Calculated properties

(NH4)2C2O4·H2O [Pba2] by r2SCAN+rVV10 → mass density 1.55 g/cm³, energy above the convex hull of competing phases 35 meV/atom, cohesive energy (E_coh) 4.15 eV per atom
Pd13Te3 [Fd-3m] by r²SCAN → mass density 11.22 g/cm³, energy above the convex hull of competing phases 9 meV/atom, cohesive energy (E_coh) 3.97 eV per atom, DOS at the Fermi level 0.54 per eV per atom